Formula & Symmetry & Functional & Electron band mass [mₑ] \\
\hline
K$_{4}$Re$_{2}$OCl$_{10}$ & I4/mmm & r²SCAN+rVV10 & 21.00 \\
La$_{2}$Cu$_{2}$O$_{2}$TeSe & P4mm & r2SCAN & 0.58 \\
Pr6N3S4Cl & Pnma & r2SCAN & 1.50 \\
NiGeSbO$_{6}$ & P$\bar{3}$1c & r²SCAN+U & 6.00 \\
SnGe$_{2}$O$_{4}$ & P4$_{2}$/mbc & r2SCAN & 0.44 \\
VHBrCl$_{6}$ & P1 & r²SCAN+rVV10 & 13.00 \\
LaGeSbO$_{6}$ & P312 & r2SCAN & 0.51 \\
C$_{3}$H$_{6}$N$_{10}$O & P2$_{1}$/c & r²SCAN+rVV10 & 9.30 \\
NaNpSe2 & R-3m & r²SCAN+rVV10 & 0.40 \\
CsReH$_{2}$Cl$_{8}$ & P$\bar{1}$ & r²SCAN+rVV10 & 8.60 \\
InGeWO$_{6}$ & P4$_{2}$nm & r²SCAN+U & 2.10 \\
calcium zinc phosphide (CaZnP) & C2/m & r2SCAN & 1.20 \\
Rb6VCl8 & Fm-3m & r²SCAN+U+rVV10 & 0.54 \\
In$_{2}$Ga$_{3}$P$_{3}$S$_{3}$ & Pmm2 & r2SCAN & 0.19 \\
CaSeBr & C2/m & r²SCAN+rVV10 & 0.41 \\
NdSeCl & Pnma & r²SCAN+rVV10 & 1.10 \\
potassium sodium mercury sulfide (KNaHgS$_{2}$) & Cmme & r²SCAN+rVV10 & 0.43 \\
Li3FeO2F2 & P2/c & r²SCAN+U & 7.60 \\
calcium iridium fluoride (CaIrF$_{6}$) & R$\bar{3}$ & r2SCAN & 14.00 \\
ordered LiIn$_{0.5}$Ga$_{0.5}$Se$_{2}$ & I$\bar{4}$ & r²SCAN+rVV10 & 0.27 \\
SrYAgTe$_{2}$Se & Cmcm & r²SCAN+rVV10 & 0.58 \\
Tl$_{3}$BiSb$_{2}$Te$_{6}$ & C2/m & r²SCAN+rVV10 & 0.14 \\
yttrium fluoride (YF$_{3}$) & P$\bar{3}$c1 & r2SCAN & 8.00 \\
actinium magnesium hydride (Ac$_{2}$MgH$_{8}$) & Imm2 & r2SCAN & 0.48 \\
Ba2MgZrS5 & Cmc21 & r²SCAN+rVV10 & 0.66 \\
thallium protactinium chloride (Tl$_{2}$PaCl$_{6}$) & P2$_{1}$/c & r²SCAN+rVV10 & 29.00 \\
lithium neptunium oxide (Li$_{6}$Np$_{2}$O$_{7}$) & P$\bar{1}$ & r2SCAN & 15.00 \\
WOTe$_{7}$Cl$_{5}$ & Pcca & r²SCAN+rVV10 & 1.90 \\
GaCrTe3 & P21/m & r²SCAN+rVV10 & 1.60 \\
RbCeSiS$_{4}$ & P2$_{1}$ & r²SCAN+rVV10 & 42.00 \\
C$_{9}$H$_{8}$N$_{2}$O & P$\bar{1}$ & r²SCAN+rVV10 & 5.70 \\
N2O4 & P21/c & r²SCAN+rVV10 & 5.10 \\